Task: estimate the vdW-DF3-opt2 result for Nb₃WS₈ (C2/m).
Answer: density of states within about 0.4 eV of the Fermi level 0.501 states/eV per atom

Task: estimate the DFT-HSE06 result for YHf₂NbO₈ (I4̄) (lattice parameters set to ScHf₂NbO₈ values).
Answer: theoretical band gap 5.08 eV

Task: estimate the DFT-PBEsol result for Cu₂PS₄ (I4̄2m).
Answer: bulk modulus 47 GPa

Task: estimate the DFT-HSE06 result for Ba2MnTeO6 (Fm-3m) (-0.75% biaxial strain in the (001) plane) (remark: not the ground state).
Answer: density 6.667 g/cm³, mean distance to the nearest neighbour 2.141 Å, shortest distance from Mn to its first shell of neighbours 2.154 Å, longest distance from Mn to its first shell of neighbours 2.211 Å and strain normal to the (001) plane 0.756 %